First-principles data

AuYBaTe3 (Pnma, #62); r2SCAN+rVV10; mean Bader charge on barium atoms 1.41 e; mean Bader charge on yttrium atoms 1.87 e; mean Bader charge on gold atoms -0.44 e; mean Bader charge on tellurium atoms -0.94 e
MnGeTeO6 (P-31c, #163); r2SCAN+U; mean Bader charge on manganese atoms 1.63 e; mean Bader charge on germanium atoms 2.54 e; mean Bader charge on tellurium atoms 3.43 e; mean Bader charge on oxygen atoms -1.27 e
C2H6AuO2PS2 (P-1, #2); r2SCAN+rVV10; mean Bader charge on gold atoms 0.14 e; mean Bader charge on hydrogen atoms 0.07 e; mean Bader charge on carbon atoms 0.39 e; mean Bader charge on phosphorus atoms 2.70 e; mean Bader charge on oxygen atoms -1.36 e; mean Bader charge on sulfur atoms -0.65 e
CdHg3S4 (Pmn2_1, #31); r2SCAN+rVV10; mean Bader charge on mercury atoms 0.60 e; mean Bader charge on cadmium atoms 0.94 e; mean Bader charge on sulfur atoms -0.68 e
AgBa2Te (Cmcm, #63); r2SCAN+rVV10; mean Bader charge on barium atoms 1.27 e; mean Bader charge on silver atoms -1.09 e; mean Bader charge on tellurium atoms -1.44 e
LaScIrO6 (P-31c); r²SCAN; mean Bader charge on lanthanum atoms 2.29 e; mean Bader charge on scandium atoms 2.10 e; mean Bader charge on iridium atoms 2.30 e; mean Bader charge on oxygen atoms -1.12 e
Na2K3CsSb2 (P3m1, #156); r2SCAN+rVV10; mean Bader charge on cesium atoms 0.60 e; mean Bader charge on potassium atoms 0.72 e; mean Bader charge on sodium atoms 0.75 e; mean Bader charge on antimony atoms -2.13 e
Al2ZnPd8 (Immm, #71); r²SCAN; mean Bader charge on palladium atoms -0.55 e; mean Bader charge on zinc atoms 0.54 e; mean Bader charge on aluminum atoms 1.92 e
Ni2Mn3 (P4/mmm, #123); r²SCAN; mean Bader charge on manganese atoms 0.41 e; mean Bader charge on nickel atoms -0.61 e
Mg3Sb2 (Ia-3, #206); r2SCAN+rVV10; mean Bader charge on magnesium atoms 1.57 e; mean Bader charge on antimony atoms -2.35 e
TlICl4 (Fddd, #70); r2SCAN+rVV10; mean Bader charge on thallium atoms 0.79 e; mean Bader charge on iodine atoms 1.18 e; mean Bader charge on chlorine atoms -0.49 e
Cu3(PO4)2·H2O (C2/c); r2SCAN+U; mean Bader charge on copper atoms 1.33 e; mean Bader charge on hydrogen atoms 0.65 e; mean Bader charge on phosphorus atoms 3.88 e; mean Bader charge on oxygen atoms -1.45 e
Hf2AuC (Cmcm); r²SCAN; mean Bader charge on hafnium atoms 1.77 e; mean Bader charge on gold atoms -1.30 e; mean Bader charge on carbon atoms -2.24 e
Cu2BaF8 (C2, #5); r²SCAN; mean Bader charge on barium atoms 1.79 e; mean Bader charge on copper atoms 1.61 e; mean Bader charge on fluorine atoms -0.63 e
C20H28MgNa2O26 (C2/m, #12); r2SCAN+rVV10; mean Bader charge on sodium atoms 0.91 e; mean Bader charge on magnesium atoms 1.78 e; mean Bader charge on hydrogen atoms 0.57 e; mean Bader charge on carbon atoms 0.68 e; mean Bader charge on oxygen atoms -1.27 e
PbTlBr2Cl (Cmcm, #63); r2SCAN+rVV10; mean Bader charge on thallium atoms 0.72 e; mean Bader charge on lead atoms 1.24 e; mean Bader charge on bromine atoms -0.63 e; mean Bader charge on chlorine atoms -0.70 e